Q: What does PBE give for the barium calcium hafnium oxide BaCaHf₂O₆ [No. 123] (remark: doubtful)?
A: The m_h* (harmonic average over directions) is 1.316 mₑ.